ZrSi2-type hafnium disilicide, (100) facet, 5.5 Å thick layer
functional: DFT-PBEsol
average DOS within approximately ±0.2 eV of the Fermi level: 0.706 states/eV per atom